Simulation summary

low-cristobalite SiO₂(101) (single-silanol coverage: 4.9 nm⁻²), band of the Si-O stretch of O bonded to B and Si (mixed with the B-Cl stretch of Cl bonded to B; one mode per cell) at the reacting site after the step O-SiMe3* + BCl3 → O-BCl2* + SiMe3Cl (earlier: SiMe3(NMe2) binds at O-H and loses NMe2 as HNMe2), 1.6 nm² cell by r²SCAN+rVV10 (remark: not checked against measurements; the product may have lower forms) => per-cell infrared absorption intensity for light polarized normal to the surface 0.6 km/mol